DFT results

r²SCAN+rVV10 run on NiCoTe₂ (P-4m2) finished: lattice strain on going from bulk to free-standing monolayer = -1.4 %, center-to-center distance between adjacent layers in the bulk = 6.00 Å, min. interlayer contact length = 3.83 Å
hybrid DFT (HSE06) run on alpha-quartz germanium dioxide (P3₁21), F–Al defect pair (F_O–Al_Ge) (remark: shallow levels aren't counted) finished: max. stable charge state = 1 e
DFT (r2SCAN) run on B2 YIr (Pm-3m), (111) surface, ending in Ir over Y finished: electron work function = 3.90 eV
hybrid DFT (HSE06) run on TaON (C2/m), W on Ta's site, site 4i at 0.19 0 0.8 finished: (+/0) donor level above the valence band = 2.77 eV, (+/0) donor level below the conduction band = 0.60 eV, (0/−) acceptor level above the valence band = 3.05 eV, (0/−) acceptor level below the conduction band = 0.33 eV
r²SCAN+rVV10 run on SbTe₂Se₆ (C2/m) finished: calculated E_g = 0.00 eV
r²SCAN with HSE06 band edges run on hexagonal lithium phosphide, Se at the P position (Se_P), defect formation energy minimized over growth conditions finished: formation energy with the Fermi level at midgap = -0.43 eV
hybrid DFT (HSE06) run on HZO (HfZrO₄) (Pc), Y–Y defect pair (Y_Hf–Y_Hf), compositionally ordered alloy finished: (0/2−) transition level above the valence band = 0.78 eV, (0/2−) transition level below the conduction band = 4.80 eV
DFT (r2SCAN) run on CaNi₅Ge₃ (P4/mbm), (100) face, outermost layer 2 Ni, subsurface Ni₂Ge₄ and, on the other side, outermost layer Ge, subsurface Ca₂Ni₄ finished: average surface energy of the two slab faces = 1.53 J m-2, directionally averaged mean tensile surface stress f = 1.7 N/m
hybrid DFT (HSE06) run on m-zirconia, H–vacancy defect pair (Hᵢ–Va_Zr) (remark: v_Zr can rearrange into a lower defect) finished: binding energy ((Va_Zr-Hᵢ)′′′ formed from Va_Zr′′′′ + Hᵢ•, energy cost of separating the pair) = 2.30 eV
DFT (r2SCAN) run on Ba₃Sc₄O₉ (R-3m), (01-12) face, outermost layer O, subsurface Ba, from the bulk band edges finished: electron affinity (EA) = 0.49 eV
r²SCAN+rVV10 with HSE06 band edges run on AgGaSiSe₄ (I-4), N at the Se position (N_Se) finished: number of unpaired electrons per defect of charge 0 = 1, number of unpaired electrons per defect of charge -1 = 0.00
DFT (r2SCAN) run on Cu₃Sn (P6₃/mmc), isolated Hf solute atom (remark: it replaces Sn; with a chemical potential of 0.0 eV for the replaced atom) finished: solution enthalpy referenced to the pure solute element = 0.04 eV
hybrid DFT (HSE06) run on Y₁.₅Gd₀.₅O₃ (Ia-3), random-alloy phase finished: calculated E_g = 5.50 eV
DFT (r2SCAN) run on Ba₃(BO₃)As (P6₃/mmc), (11-24) face, outermost layer BaO, subsurface BaBOAs finished: E_surf = 0.68 J m-2
DFT (r2SCAN) run on beta-Si3N4 (P63/m), C on Si's site next to a vacancy of N (remark: C_Si–v_N can rearrange into a lower defect) finished: metastable (3+/2+) triple donor level above the valence band = 0.46 eV, metastable (2+/+) double donor level above the valence band = -0.18 eV
DFT (r2SCAN) run on Sr₂Ca₂P₂O (I4/mmm), (101) face, outermost layer CaO, subsurface Sr, from the bulk band edges finished: electron affinity (EA) = 1.06 eV
r²SCAN with HSE06 band edges run on Na2CuH3 (Cmce), Na on Cu's site finished: (2+/0) transition level above the valence band = 0.48 eV, (2+/0) transition level below the conduction band = 3.17 eV, (0/−) acceptor level above the valence band = 3.56 eV, (0/−) acceptor level below the conduction band = 0.08 eV
DFT (r2SCAN) run on TiVGaC (P6₃/mmc), random-alloy phase finished: mixing enthalpy ΔH_mix = -0.6 meV/atom, regular-solution coefficient of the mixing energy = -0.005 eV per shared site, theoretical density = 5.95 g cm⁻³, relative volume of mixing ΔV_mix/V_Vegard = -0.6 %
hybrid DFT (HSE06) run on TiSn₉O₂₀ (C2/m), (010) face, outermost layer 5 O, subsurface TiSn₉O₁₀, from the bulk band edges finished: VBM depth below vacuum = 9.04 eV
DFT (r2SCAN) run on CrPd5As (P4/mmm), (001) surface, ending in half a plane of As over 2 Pd finished: outward relaxation of surface As atoms relative to the slab center = -0.27 Å
hybrid DFT (HSE06) run on cadmium selenide (CdSe) (P6₃mc), interstitial Se (Seᵢ) finished: (2+/+) double donor level above the valence band = 0.33 eV, (2+/+) double donor level below the conduction band = 1.22 eV, (+/0) donor level above the valence band = 0.40 eV, (+/0) donor level below the conduction band = 1.15 eV
r²SCAN with HSE06 band edges run on inverse spinel magnesium gallate (Imma), Mg-on-Ga antisite defect (Mg_Ga), 4a position with (x, y, z) = (0, 0, 0) (remark: further charges may be stable) finished: E_ZPL (electron capture, initial charge 0) = 3.16 eV, E_rel (e⁻ capture at q = 0) = 1.20 eV, average phonon energy for electron capture in charge state 0 = 59 meV, Huang–Rhys factor (lower bound) for electron capture in the 0 charge state = 20.3, configuration-coordinate crossing-point barrier for electron capture by the 0 charge state = 0.80 eV, free-to-bound emission peak (radiative electron capture, initial q = 0) = 1.96 eV
DFT (r2SCAN) run on rubidium auride (RbAu) (Pm-3m), (100) face, outermost layer a half-occupied layer of Rb, subsurface Au (remark: The ionisation energy lies outside the usual range, so it may be wrong) finished: direction-averaged surface stress (tensile positive) = -0.2 N/m
r²SCAN+rVV10 with HSE06 band edges run on antifluorite sodium selenide (Fm-3m), interstitial Se (Seᵢ), defect formation energy minimized over growth conditions (remark: further charges may be stable) finished: formation energy in the +3 charge state with the Fermi level at the valence band maximum = 1.04 eV, formation energy in the +2 charge state with the Fermi level at the valence band maximum = 0.39 eV, formation energy in the +1 charge state with the Fermi level at the valence band maximum = 0.81 eV, formation energy in the 0 charge state with the Fermi level at the valence band maximum = 1.19 eV, formation energy in the -1 charge state with the Fermi level at the valence band maximum = 3.52 eV, formation energy in the -2 charge state with the Fermi level at the valence band maximum = 6.04 eV
DFT (r2SCAN) run on RbZnBe3F9 (P-6c2), neutral Zn vacancy, Zn-rich finished: E_form = 10.74 eV
r²SCAN+U run on Sr₂MoO₄ (Pbca), (010) face, outermost layer O, subsurface Sr finished: outward relaxation of surface O atoms relative to the slab center = 0.00 Å
DFT (r2SCAN) run on wurtzite AlN (P63mc), Ga on Al's site next to Li on Al's site finished: lowest obtained energy ΔE_min at 4.37 Å defect spacing and charge -2, measured from the closest-pair configuration = -0.02 eV
DFT (r2SCAN) run on Sc₅SbSe₅ (C2/m), (001) face, outermost layer a half-occupied layer of Se, subsurface Sc and Se finished: E_surf = 0.74 J m-2
r²SCAN+rVV10 run on inverse perovskite Ba₃GeO (Pnma), (010) face, outermost layer a half-occupied layer of Ba, subsurface O and, on the other side, outermost layer a half-occupied layer of Ba, subsurface BaGe finished: average surface energy of the two slab faces = 0.81 J m-2, directionally averaged mean tensile surface stress f = 0.3 N/m
r²SCAN with HSE06 band edges run on Al₂GeSe (I-42d), Ge-on-Se antisite defect (Ge_Se) (remark: further charges may be stable) finished: number of unpaired electrons per defect of charge -1 = 1, number of unpaired electrons per defect of charge -2 = 0.00
DFT (r2SCAN) run on low quartz (silica), P at the Si position (P_Si) finished: (+/−) transition level above the valence band = 5.12 eV
r²SCAN+rVV10 run on Ba₂Ag (I4/mmm) finished: exfoliation energy = 50.2 meV Å⁻², energy per atom required to isolate a layer from the bulk = 281 meV/atom, N(E_F) of the monolayer = 0.97 per eV per atom, single-layer work function Φ = 2.92 eV, net magnetic moment of the monolayer = 1.05 μB per formula unit